Calculated properties

According to HISS, a (100)-oriented surface of AgLaOSe (P4/nmm, #129) (8.2 Å film) has a calculated smallest direct gap of 2.109 eV.

At the HSE06 level, FeTiZr<sub>3</sub>Hf<sub>2</sub>Se<sub>2</sub> (Cm, #8) shows a density of states within about 0.4 eV of the Fermi level of 0.483 states/eV per atom.

At the HSE06 level, the strontium oxide SrO<sub>3</sub> (Aea2, #41) shows a lattice constant a of 6.046 Å, a lattice constant b of 6.407 Å, a lattice constant c of 5.959 Å, a density of 3.902 g/cm³, a mean distance to the nearest neighbour of 1.701 Å and a shortest distance between two atoms of 1.425 Å.

At the r²SCAN level, P substituting for O in Fr4OCl2 (I4/mmm) (1 in 5) shows a lattice constant a of 6.050 Å, a lattice constant c of 18.16 Å, a mean distance from the doped site to its 6 nearest neighbours of 3.369 Å and a change in volume per atom of 7.971 %.

At the PBEsol level, La<sub>4</sub>Sb<sub>3</sub>Bi (I4/mmm, #139) shows a volume of 34.0 Å³/atom.

At the PBEsol level, ordered Ta<sub>2.75</sub>Nb<sub>0.25</sub>Cr (Pm-3m, #221) shows a volume of 16.0 Å³/atom.

At the LDA level, the (101) surface of CoGe2 (I4/mcm) (7.5 Å film) (remark: doubtful: it includes the strain energy of another functional's geometry) shows a surface energy of 1.28 J/m2.

According to TM, the (001) surface of Au3Ag2In (P2/m) (19.2 Å film) has a density of states within about 0.2 eV of the Fermi level of 0.304 states/eV per atom.

According to MACE-MPA-0 (machine-learned potential), the rubidium zinc phosphide RbZnP (P-6m2, #187) has a lowest optical phonon at the zone centre (negative if imaginary) of 70.61 cm⁻¹.

At the r²SCAN level, a (11-20)-oriented surface of PbMgSSe (P-6m2, #187) (3.9 Å film) shows a surface energy of 0.19 J/m2.

At the PBEsol level, a (110)-oriented surface of TiNi<sub>4</sub>Al<sub>5</sub> intermetallic (P4/mmm, #123) (6.0 Å film) shows a density of states within about 0.2 eV of the Fermi level of 0.664 states/eV per atom.

According to HISS, a (010)-oriented surface of HfGeSi<sub>2</sub>O<sub>8</sub> (Cmm2, #35) (9.5 Å film) (remark: doubtful: it includes the strain energy of another functional's geometry) has a surface energy of 1.24 J/m2.

According to PBEsol, a (11-20)-oriented surface of AgCu<sub>4</sub>Al<sub>3</sub> intermetallic (P3m1, #156) (6.8 Å film) has a work function of 4.39 eV.

At the r2SCAN+rVV10+SOC level, Sb substituting for Te (site 4 of 4) in SnPb<sub>4</sub>STe<sub>4</sub> (Cm, #8) (1 in 12) shows a substitution energy of 1.03 eV.

According to HSE06, Se substituting for O in ScRa<sub>2</sub>SbO<sub>6</sub> (Fm-3m, #225) (16.7% Se) has a mean distance from the doped site to its 2 nearest neighbours of 2.542 Å and a change in volume per atom of 17.39 %.

According to r²SCAN, a (010)-oriented surface of V<sub>5</sub>Ir intermetallic (Cmmm, #65) (12.5 Å film) has a work function of 4.78 eV.

According to PBEsol, Pb substituting for Bi in a sheet of nickel bismuth fluoride NiBi<sub>2</sub>F<sub>8</sub> (1 in 6) (remark: not the ground state) has a work function of 7.56 eV.

According to vdW-DF2, the (11-20) surface of YSeF (P63/mmc) (9.9 Å film) has an electron affinity of 4.48 eV.

According to PET-OMat-S (machine-learned potential), MnCd6 (Cmcm) has a volume of 21.1 Å³/atom.

At the PBEsol level, VMn<sub>2</sub>Al<sub>5</sub> intermetallic (I4/mmm, #139) shows a density of states within about 0.4 eV of the Fermi level of 0.513 states/eV per atom, a spin polarisation near the Fermi level of -29.24 % and a largest spin moment on one atom of 2.124 μB.

At the r²SCAN level, Al substituting for Ni in Ni<sub>2</sub>KSb<sub>2</sub>P<sub>2</sub> (Immm, #71) (12.5% Al) shows a density of states within about 0.4 eV of the Fermi level of 0.360 states/eV per atom.

According to HISS+SOC, a (100)-oriented surface of HfAuAg intermetallic (P4/nmm, #129) (5.1 Å film) has a density of states within about 0.2 eV of the Fermi level of 0.436 states/eV per atom.

At the r²SCAN level, a (001)-oriented surface of Al<sub>2</sub>Ge<sub>2</sub>O<sub>7</sub> (C2/c, #15) (9.1 Å film) shows a calculated band gap of 4.15 eV.

At the HSE06 level, P substituting for Se in a sheet of titanium selenide TiSe<sub>2</sub> (1 in 24) (remark: doubtful: it includes the strain energy of another functional's geometry) shows a substitution energy of 1.72 eV.

At the PET-MAD-S 1.6 (machine-learned potential) level, Ag<sub>5</sub>Cu<sub>2</sub> intermetallic (I4/mmm, #139) shows a shear modulus (Hill average) of 31.81 GPa, a Young's modulus (Hill average) of 85.84 GPa, an elastic constant C11 of 143.2 GPa, an elastic constant C12 of 58.34 GPa, an elastic constant C13 of 86.93 GPa and an elastic constant C33 of 105.0 GPa.

According to r2SCAN+D3(BJ)-ATM, Zr substituting for Ti in 1T-TiTe<sub>2</sub> (P-3m1, #164) (1 in 9) has a density of states within about 0.4 eV of the Fermi level of 0.445 states/eV per atom.

At the r2SCAN+D3(BJ) level, a neutral missing Mo atom (site 3 of 3) in Mo<sub>3</sub>ZrS<sub>7</sub>Te (P3m1, #156) (36-atom cell, from the pure elements) shows a defect formation energy of 6.27 eV.

According to HSE06, the (100) surface of V4Al3 (I4/mmm) (4.7 Å film) has a density of states within about 0.2 eV of the Fermi level of 0.437 states/eV per atom.

At the r2SCAN+SOC level, Pd<sub>3</sub>Al intermetallic (I4/mcm, #140) shows a density of states within about 0.2 eV of the Fermi level of 0.469 states/eV per atom.

According to r²SCAN, Co<sub>4</sub>PdAl<sub>5</sub> intermetallic (P4/mmm, #123) has a bulk modulus of 191 GPa.

At the PBEsol level, a (100)-oriented surface of ordered Zr<sub>0.5</sub>Ti<sub>1.5</sub>Ge (I4mm, #107) (5.6 Å film) shows a calculated band gap of 0.00 eV.

According to r²SCAN, the (001) surface of PdAgF4 (P21/c) (11.2 Å film) has an electron affinity of 6.68 eV.